Calculated properties

Ru2Co2NiSi10 (#160), uniaxial strain ε = +1.5% along [0001] by DFT-PBE -> mean transverse strain -0.449 %